Calculated properties

At the HSE06-D3(BJ) level, the band of the O-H stretch of weakly hydrogen-bonded OH bonded to Hf and Si (one mode per cell) at the reacting site after the step (O)2HfCl2* + H2O → (O)2HfCl(OH)* + HCl (earlier: HfCl4 binds at O-H and loses Cl as HCl, then the grafted group loses Cl as HCl to another O-H) on a-SiO₂ with 4.1 surface OH sites per nm² (simulation cell of 1.5 nm²) (remark: not checked against measurements; one small patch, and a learned potential made the glass; the product may have lower forms) shows an integrated IR absorption intensity per cell, polarised along the surface normal of 34 km/mol.
According to harmonic transition-state theory on r²SCAN+rVV10//rev-vdW-DF2, the breakup of surface-bound Al(CH₃)₃ into adsorbed Al(CH₃)₂ and CH₃ fragments on the (110) face of molybdenum already carrying 2.9 (CH₃)₃CN per square nanometer (A = 1.75 nm²) (remark: the same calculation in rev-vdW-DF2 missed its lab check on clean surfaces' barriers; an adsorbed state may be short-lived; may be too fast, as any rise to the separated fragments isn't counted) has a log10 of the forward rate constant in s⁻¹ at 200 °C of 10.7, a log10 of the forward rate constant in s⁻¹ at 300 °C of 11.0 and a log10 of the forward rate constant in s⁻¹ at 400 °C of 11.3.
At the ωB97X-D3(BJ) level, the TaCl₄F + HF → TaCl₃F₂ + HCl TS (protolysis, gas phase) (singlet-state reaction) shows an interatomic distance R(H-Cl) of the incipient bond of 1.52 Å and a MBO of the forming H–Cl bond of 0.55.
According to TASK, substitutional In on an Si site near the amorphous SiO₂/amorphous InGaZnO₄ interface (2.1 Å deep in the a-SiO₂ layer measured from interface 1, bonded to 4 O) (remark: one site in one model; includes a wider rearrangement of the stack; involves a charge at which the stack's own anions bond to each other; not converged with the cell's size; its depth differs with its charge; the same calculation in HSE06 missed its lab check) has a trap energy E_T − E_V for the +1/-1 transition, with respect to the a-InGaZnO₄ valence band of 0.25 eV.
According to transition-state theory on r²SCAN+rVV10, the reaction AlCl3(g) → AlCl2* + Cl* (dissociative adsorption; AlCl2 goes to the N rest atom and Cl to the In adatom) at an adatom and the nearest rest atom (bare In and bare N) on clean InN(000-1) surface with indium adatoms in a (2×2) arrangement (surface supercell of 1.30 nm²) (remark: this method missed its lab check on barriers; the saddle may be that of another motion) has a lg(k/s⁻¹), adsorbed state → TS, at 400 °C of 7.9, a lg(k/s⁻¹), adsorbed state → TS, at 550 °C of 8.9 and a lg(k/s⁻¹), adsorbed state → TS, at 700 °C of 9.6.
According to rev-vdW-DF2, Ta(CH₃O)(NH₂)* + CH₃O* formation from Ta(CH₃O)₂(NH₂)* on the (10-11) plane of ε-TaN with a terminating N layer has a Ta-O bond length in the transition state (breaking bond) of 3.10 Å, a transition-state imaginary-mode wavenumber with immobile slab atoms, sign dropped of 95 1/cm, a net charge on the adsorbate at the saddle point (Bader partitioning) of 0.11 e and a change in forward activation energy on including zero-point energy of -0.04 eV.
At the r2SCAN level, V_Si near the interface of HfO₂ over SiO₂ on Si₀.₇₅Ge₀.₂₅(001) biaxially strained to Si (interface 4, lower (001) surface of Si₀.₇₅Ge₀.₂₅ adjoining SiO₂: site 7.3 Å within Si₀.₇₅Ge₀.₂₅, bonded to 1 Ge + 3 Si) (remark: one site in one model; a nearby site is lower; a lower state of another sort isn't counted; includes a wider rearrangement of the stack; not converged with the cell's size; the same calculation in HSE06 missed its lab check) shows a thermodynamic charge-state transition energy (0/-1) from the valence band top of Si₀.₇₅Ge₀.₂₅ of 0.13 eV and a thermodynamic charge-state transition energy (-1/-2) from the valence band top of Si₀.₇₅Ge₀.₂₅ of 0.32 eV.
At the r²SCAN molecular dynamics level, a PKA on the S sublattice of MoS₂ (molybdenum disulphide) (2H phase, one run with a 15.7 eV PKA bonded to 3 Mo atoms, 150-atom cell at 0 K, r2SCAN+rVV10 lattice constants, PKA launched ~3° off [10-10] and 65° from the vector to a bonded neighbour, aimed 1.4 Å wide of the Mo atom 3.7 Å in front) shows a potential energy increase ΔU with respect to the ideal lattice after 38.71 fs of 9.33 eV, a potential energy increase ΔU with respect to the ideal lattice after 61.2 fs of 12.25 eV, a potential energy increase ΔU with respect to the ideal lattice after 87.09 fs of 13.43 eV, a potential energy increase ΔU with respect to the ideal lattice after 134.46 fs of 10.81 eV, a potential energy increase ΔU with respect to the ideal lattice after 198.56 fs of 10.96 eV and a potential energy increase ΔU with respect to the ideal lattice after 299.13 fs of 11.00 eV.
At the RPBE+D4 level, diffusion of the interstitial N along the coincidence interface of C54 TiSi2(001) with two sheets of graphene (matched at 1:4 surface cells, rotated by 0.1°, graphene strained by -2.8% and -3.4%, with a the shortest axis and c the longest) (remark: the same calculation in r2SCAN missed its lab check; an idealized interface) shows a migration energy along [110] of 1.61 eV, a migration activation energy in-plane, at right angles to [110] of 1.61 eV, a migration barrier along the easiest direction, referenced to bulk of 0.71 eV and a migration barrier in the easiest direction minus the bulk's, plus the segregation energy of -1.23 eV.
According to DD-PBE0 on HSE06 geometries, Cl on O's site next to Nb on Zr's site in monoclinic ZrO2 [P21/c] (charge -1, spin 1/2, on the O site with 3 Zr at a mean 2.09 Å, about C1 symmetry, nucleus: Zr with 6 O at 2.03 to 2.26 Å and 1 Cl at 2.61 Å, 3.62 Å from the atom with the most spin) (remark: not checked against measurements; the sign means little, as η is near 1) has a C_Q(⁹¹Zr) of -36.3 MHz.
According to r²SCAN+rVV10, a Ge dangling bond with mixed back-bonding (two Si, one Ge) near SiO₂-covered relaxed Si₀.₂₅Ge₀.₇₅(001) (0.9 Å into the Si0.25Ge0.75 from interface 1, total charge 0, reaction: among the atoms of Ge• + HCl, a step that breaks Cl-H and forms Ge-H and Si-Cl) (remark: one path at one site in one model; only one step of a longer route, starting from an intermediate; not checked against measurements) has an initial-state energy relative to the isolated neutral dangling bond and gas-phase HCl of -0.16 eV.
According to rev-vdW-DF2, substitutional Pd at a site 2.3 Å below the Ru(10-11) surface has a z(Pd) − z(top atoms of clean surface) of -2.31 Å, an off-centre displacement of the palladium atom of 0.04 Å, a Pd–Ru NN distance of 2.60 Å, a Bader charge of the palladium atom of -0.22 e and a maximum host-atom displacement Δr_max of 0.04 Å.
According to LAK with a full core hole on r²SCAN geometries, the mean spectrum of 8 random O atoms in indium gallium oxide (amorphous, 2 In per 1 Ga) (defect-free, melt-quenched sample 5, broadened by 1 eV, energy scale aligned to the experimental peak of ZnO) (remark: not checked against measurements; a learned potential made the glass) has a X-ray absorption cross-section σ at O K-edge peak 1 of 2 of 1.03 Mb and an O K-edge absorption cross section at the 2nd of 2 peaks of 0.68 Mb.
According to TASK, interstitial O near the interface of amorphous Al2O3 on amorphous SiO2 (0.5 Å into the amorphous Al2O3 from interface 2, bonded to 1 O + 1 Si at charge +1, bonded to 1 Al + 1 Si at charge -2) (remark: one site in one model; one charge is only metastable; the glass itself may hold the carrier; not converged with the cell's size; the same calculation in HSE06 missed its lab check) has a trap energy E_T − E_V for the +1/0 transition, with respect to the a-Al₂O₃ valence band of -0.33 eV.
According to HISS, Os on Al's site in wurtzite AlN [P63mc] (net spin 0 μB at charge +1 and 1 μB at charge 0) (remark: from an extrapolated curve; such barriers missed their lab check, and real ones can be far lower) has a height of the crossing point above the initial-state minimum in the configuration coordinate diagram, electron capture at q = +1 of 1.60 eV.
According to LDA, Sn-doped polar orthorhombic ZrO₂ (Pca2₁) with Sn on 6.25% of cation sites ((111) film, +2% epitaxial strain, one Zr₃₀Sn₂O₆₄ SQS supercell) (remark: not checked against measurements) has a mean static dielectric constant at fixed strain of 26.8, a static dielectric constant normal to the film at fixed strain of 25.4, a tr(ε_∞)/3 of 5.46, an ε_a at fixed strain (static, long axis) of 21.5, a low-frequency dielectric constant along [010], clamped cell of 28.8 and a static dielectric constant along the polar c axis at fixed strain of 30.2.
According to r²SCAN ΔSCF on r²SCAN+rVV10 geometries, a C atom (in C2H5; bonded to 3 H and C) of reacted ZnEt2 (split into C2H5Zn (on Ge) and C2H5 (on Si)) on clean, dimerized Si₀.₅Ge₀.₅(100) with p(2x2) dimer buckling (areal coverage of 0.82 per square nanometer) (remark: its lab check passed, but had no case like this; one random arrangement of the alloy; other products may be lower) has a C 1s binding energy (referenced to the vacuum level of the adsorbate-free surface, calibrated to one measured line) of 289.40 eV.
At the r2SCAN level, an O atom (bonded to 1 In and 2 Ga; 3.82 Å from the defect) at an O vacancy holding one H (charge -1; as H on metal; the missing O was bonded to 1 In, 1 Ga and 1 Zn; nearest metals Zn at 1.7 Å, Ga at 1.9 Å, In at 2.6 Å, Ga at 3.0 Å and Ga at 3.4 Å) in amorphous In-Ga-Zn oxide (In:Ga:Zn = 1:2:1) (remark: not checked against measurements; a learned potential made the glass; it may ionize in a larger cell; metals trap two of the electrons, and in HSE06 such forms are almost never as stable as charge +1; without the cell's charged background, about 0.2 eV higher per unit of positive charge; with the core hole its sign may differ) shows an initial-state O 1s binding energy relative to the average for oxygen in the defect-free film of 0.12 eV and an initial-state O 1s core-level binding energy shift relative to the same atom in the defect-free structure of 0.24 eV.
According to PBEsol, H diffusion along the Σ5 (310)[001] symmetric tilt grain boundary in fcc Au (remark: the same calculation in r2SCAN missed its lab check) has a segregation energy, E_seg, with respect to the most stable bulk site in Au (negative for attraction) of -0.38 eV.
At the r2SCAN level, ZnSe (space group F-43m) doped with 6.9×10²⁰ cm⁻³ Al occupying 3.12% of the Zn sublattice (periodically repeated neutral impurity with -43m point symmetry, at the pure host's r2SCAN lattice constants) (remark: not checked against measurements) shows a mean bond distance between the aluminum atom and its first neighbours of 2.419 Å, an Al displacement from the substitutional site of 0.00 Å and an average first-shell distance around the replaced atom in the undoped lattice of 2.454 Å.
According to binary-encounter-Bethe (BEB) theory on G0W0 levels//ωB97X-D3(BJ), gaseous WO2(NH2)2 (name: diamidodioxotungsten) (remark: not checked against measurements) has a σ_max (total electron-impact ionization) of 13.3 Å² and an electron energy at the peak of the ionisation cross section of 84 eV.
According to RPBE-D3(0) on r²SCAN+rVV10 geometries, one Se atom on free-standing monolayer h-BN with a four-vacancy pore of one removed N and its three neighbours, its 6 rim atoms exchanged for O (at the penetration transition state) has a total magnetic moment of 2 μ_B.
According to r2SCAN, (10-10) cleavage with In replacing Ga atoms at the fracture plane in GaN (gallium(III) nitride) [P6₃mc] (wurtzite, 1.51 In atoms/nm² (1 per 4 primitive surface cells), charge-neutral supercell, cleavage across an interlayer spacing of 1.84 Å, both faces terminated by Ga and N, In in the bulk before cleavage) has a net Bader charge of indium of 1.56 e, a nearest In–N separation of 2.11 Å and an expansion perpendicular to the sheet of 0.06 Å.
At the r2SCAN level, a Ga atom (bonded to 6 O at 1.88 to 2.22 Å) in a-InGaZnO (In:Ga:Zn = 5:1:3) (quenched sample no. 6, free of defects) (remark: such values missed their lab check; a learned potential made the glass) shows a C_Q (e²qQ/h) of ⁷¹Ga of 20.5 MHz and a quadrupolar asymmetry of 0.10.
According to HSE06 on r²SCAN geometries, a Zn atom (bonded to 4 O; 3.42 Å from the defect) at interstitial H (charge -1; as H on metal; nearest metals Zn at 1.6 Å, In at 1.9 Å, Zn at 2.4 Å, Zn at 3.1 Å and Zn at 3.4 Å) in indium zinc oxide (amorphous, 1 In per 3 Zn) (remark: such values missed their lab check; a learned potential made the glass; usually not the lowest form at this charge) has a ⁶⁷Zn NMR quadrupolar coupling parameter C_Q of -22.1 MHz.
At the LAK on r²SCAN geometries level, an O atom (bonded to 4 In; 3.80 Å from the defect) at interstitial H (charge +1; as a hydroxyl; nearest metals In at 2.7 Å, Zn at 2.7 Å, Zn at 2.8 Å, In at 2.8 Å and In at 2.9 Å) in amorphous In-Ga-Zn oxide (In:Ga:Zn = 4:1:1) (remark: such values missed their lab check; a learned potential made the glass) shows a nuclear quadrupole coupling constant C_Q of ¹⁷O of -2.47 MHz.
According to BEEF-vdW on rescaled rev-vdW-DF2 geometries, outward diffusion of S at the Ta(110) surface (1.6 S atoms/nm², from its most stable site 2.15 to 4.3 Å deep to that up to 2.15 Å deep) (remark: not checked against measurements; the saddle leads to a state with a displaced host atom) has an overall ΔE‡ (no ZPE correction) of 1.58 eV.
At the DD-r²SCAN level, Ni at an interstitial site in corundum (aluminum oxide) (total spin moment of 2 μB in the +2 charge state and 1 μB in the +1 charge state) (remark: such barriers missed their lab check, and real ones can be far lower) shows an electron capture barrier from Marcus theory (initial charge state +2) of 1.01 eV.
According to rev-vdW-DF2, HN(CH₃)₂ adsorbed on Al-terminated γ-TiAl(110) precovered with 8.8 C per nm² (A = 1.37 nm²) (remark: the surface itself rearranges; the layer rearranges into a lower form than its reference; the layer has a lower arrangement that the search missed; may include a further rebuilding of the surface; the layer is metastable) has a nearest-neighbour N_ads–Al_surf distance of 1.98 Å and a C–N bond length in the adsorbate of 1.49 Å.
According to PBEsol on HSE06 geometries, interstitial O (charge -2; 1.1 Å into the amorphous InGaZnO4 from the interface; nearest its centre are O at 0.0 Å, Zn at 2.0 Å and Hf at 2.1 Å) in a stack of non-crystalline HfO₂ layer over a non-crystalline InGaZnO₄ underlayer (remark: atoms' shifts narrowly missed their lab check; one small model of the interface; includes a wider rearrangement of the stack; atoms move off their sites) has a defect-induced Zn 2p core-level binding-energy shift without final-state effects, for an individual atom 2.0 Å from the defect centre of -0.51 eV, a defect-induced Hf 4f core-level binding-energy shift without final-state effects, for an individual atom 2.1 Å from the defect centre of -0.94 eV, a defect-induced In 3d core-level binding-energy shift without final-state effects, for an individual atom 2.1 Å from the defect centre of -0.36 eV, a defect-induced O 1s core-level binding-energy shift without final-state effects, for an individual atom 2.6 Å from the defect centre of -0.54 eV, a defect-induced O 1s core-level binding-energy shift without final-state effects, for an individual atom 2.7 Å from the defect centre of -0.56 eV and a defect-induced initial-state O 1s binding-energy shift for one atom 2.9 Å from the defect center (lower-valued of 2 site types at that distance) of -1.03 eV.
At the HISS level, Cl on O's site in amorphous In-Ga-Zn oxide (In:Ga:Zn = 2:3:1) (mean over sites) (remark: a learned potential made the glass; not checked against measurements; the sites that gave a value needn't be typical) shows a Fermi level, counted upwards from the conduction band minimum, at which the ion takes two electrons and parts into a neutral O vacancy and a distant ion (charge +1) of -0.07 eV.
At the ωB97M-V/C-PCM//B3LYP-D4 level, the aqueous cleavage of the Si-C bond of SiF3-C(SiH3)3 (a cluster model of SiC or SiCO) by HF (3 further explicit waters, etchant at 1 mol/L, associative path) (remark: this method missed its lab check) shows a Gibbs energy of activation at 25 °C taken as the largest increase from the reactants or any preceding minimum of 143.7 kJ/mol and a lg(k/s⁻¹) per bond from Eyring theory at 25 °C and c(etchant) = 1 mol/L of -12.4.